compound & symmetry & system & functional & remark & result \\
\hline
SrNbF6 & Fm-3m & - & DFT (LDA) & - & density of states within about 0.2 eV of the Fermi energy 1.646 states/eV per atom \\
N3 Nb2 V1 & Cm & - & DFT-PBEsol & - & average volume per atom 9.8 Å^3/atom \\
NaRuBiSbO6 & R3 & -1.2% biaxial strain in the (0001) plane & optPBE-vdW & - & magnetic moment per atom 0.10 Bohr magnetons per atom \\
ordered W$_{0.0625}$Mo$_{0.9375}$ & Pm$\bar{3}$m & - & r2SCAN+SOC & - & average volume per atom 15.6 Å^3/atom \\
Ag2 Co1 I4 & P$\bar{4}$2m & ↑↑↓ spin order & PBEsol+SOC & - & largest local magnetic moment (spin contribution) 2.246 Bohr magnetons; maximum on-site orbital magnetic moment (absolute value) 0.232 Bohr magnetons; ΔE with respect to the parallel-spin start -5.944 meV per Co atom \\
Ga$_2$Se$_3$ (gallium sesquiselenide) & R$\bar{3}$ & - & DFT-PBEsol & - & density of states within about 0.2 eV of the Fermi energy 0.146 states/eV per atom \\
Cl1 H3 K2 Pd1 & Amm2 & - & DD-r2SCANH & - & calculated band-gap energy 5.06 eV \\
Ag1 Sc2 Zn1 & Pmma & biaxial ε$_∥$ = +1.5%, (001) plane & DFT-r2SCAN & - & average volume per atom 19.6 Å^3/atom \\
Cu1 F6 Y1 & R$\bar{3}$m & - & DFT-r2SCAN & doubtful & directional harmonic mean hole mass ⟨1/m$_h$*⟩⁻¹ 1.459 m_e \\
Ba1 Li1 Sc1 Te3 & P2$_1$/m & - & PET-MAD-S 1.6+D3(BJ) (machine-learned potential) & - & heat of formation -1.64 eV atom⁻¹ \\
Cs4 Ir1 S4 & C2/m & - & DFT-r2SCAN & not the ground state & G$_{VRH}$ 7.34 GPa; E$_{Hill}$ 19.16 GPa; largest local magnetic moment (spin contribution) 1.379 Bohr magnetons; Poisson's ratio (Hill) 0.305; isotropic aggregate V$_P$ 2.449 km/s; isotropic aggregate V$_S$ 1.297 km/s \\
C3H6N10O3 & P1 & at 8 GPa & r2SCAN+D3(BJ) & doubtful & effective mass of electrons 4.47 m_e \\
Ir2 Nb1 & Cmcm & lattice parameters set to CrIr$_2$ values & DFT (LDA) & - & density of states within about 0.2 eV of the Fermi energy 0.715 states/eV per atom \\
MnHfSb2 & P-3m1 & - & r2SCAN+SOC & - & density of states within about 0.2 eV of the Fermi energy 0.380 states/eV per atom; largest local magnetic moment (spin contribution) 4.016 Bohr magnetons; maximum on-site orbital magnetic moment (absolute value) 0.023 Bohr magnetons \\
C2 Ga1 Ta4 Zn1 & P$\bar{6}$m2 & - & DFT-r2SCAN & - & length of lattice vector a 3.114 Å; unit cell dimension c 13.59 Å; mass per unit volume 12.85 g/cm³; nearest-neighbor distance averaged over all atoms 2.332 Å \\
Al1 In3 N5 Y1 & Imm2 & - & DFT-r2SCAN & - & bulk elastic modulus 144 GPa \\
HAlSeO5 & C2/c & - & DFT-HSE06 & - & calculated direct band gap 5.536 eV \\
Al1 Mo2 Ni3 & P4/mmm & - & DFT-HSE06 & - & average volume per atom 12.4 Å^3/atom \\
Ag1 O6 Os1 Ta1 & P312 & - & MACE-MPA-0 (machine-learned potential) & - & lowest q = 0 optical phonon frequency ν$_{opt}$ (minus sign if imaginary) 29.92 cm-1 \\
Cd3 Mg1 S3 Se2 Zn1 & P1 & 47% unlike-species pairs, P1 ordering & DFT-r2SCAN & doubtful & directional harmonic mean hole mass ⟨1/m$_h$*⟩⁻¹ 0.442 m_e \\
Ba1 K2 O4 Pt1 & I$\bar{4}$m2 & biaxial ε$_∥$ = -1%, (001) plane & DFT-PBEsol & - & density of states within about 0.2 eV of the Fermi energy 1.373 states/eV per atom; E(ε) − E(0) 2.080 meV/atom; average in-plane normal stress (+ tensile, − compressive) -1.996 GPa \\
Cu1 Ga3 & P4$_2$/mnm & - & DFT-HSE06 & - & density of states within about 0.4 eV of the Fermi energy 0.345 states/eV per atom \\
BiNS2Cl6 & Immm & - & rev-vdW-DF2 & - & average volume per atom 26.0 Å^3/atom \\
Cr1 Zn1 & P4/mmm & - & vdW-DF-cx & not the ground state; doubtful & average volume per atom 12.2 Å^3/atom \\
Be1 Mg3 Te4 & P$\bar{4}$m2 & - & DFT-PBEsol & - & heat of formation -0.66 eV atom⁻¹ \\
ordered In$_{0.4}$Ga$_{0.6}$As & Imm2 & - & GFN1-xTB (tight binding) & - & bulk elastic modulus 60 GPa \\
ordered Sr$_{0.5}$Ca$_{0.5}$O & P$\bar{3}$m1 & - & MACE-MPA-0 (machine-learned potential) & without LO-TO splitting & ω$_{max}$(Γ) 492 cm-1 \\
Hf1 Li4 S4 & I$\bar{4}$2m & - & TASK & - & effective mass of electrons 0.91 m_e \\
Ag5 Al4 & Immm & biaxial ε$_∥$ = -1.2%, (010) plane & DFT-PBEsol & - & average volume per atom 16.1 Å^3/atom \\
Cu1 Ga1 Mg4 & I422 & external pressure of 6 GPa & PET-MAD-S 1.6 (machine-learned potential) & - & average volume per atom 17.2 Å^3/atom \\
C1 I2 O1 S1 & P2$_1$/c & - & rMS-RPBEl & doubtful: it includes the strain energy of another functional's geometry & heat of formation -0.09 eV atom⁻¹ \\
Au6 Pd2 Sb1 Sn3 & Pmm2 & lattice parameters set to Ni$_6$Pd$_2$Sn$_3$Sb values & DFT-PBEsol & - & density of states within about 0.4 eV of the Fermi energy 0.350 states/eV per atom \\